First-principles data

LaF3(0001) surface, ligand transfer F* + AlCl(CH3)2 → Cl* + AlF(CH3)2, which hands Cl to a top La atom (originally bonded to 9 F; already with 2 Cl in place of as many F), lateral cell area of 1.33 nm² by r2SCAN+rVV10 (remark: the saddle may be that of another motion) -> interatomic Cl-La distance in the activated complex (bond made by the reaction) 2.98 Å, interatomic Al-F distance in the activated complex (bond made by the reaction) 1.69 Å, Al-Cl separation at the saddle point (bond broken in the reaction) 3.50 Å, r‡(F-La), shorter of two cleaved bonds 2.47 Å, F-La distance at the transition state, a bond that the reaction breaks, longer of two 5.42 Å, ν_imag of the transition state (lower bound) 57 cm^-1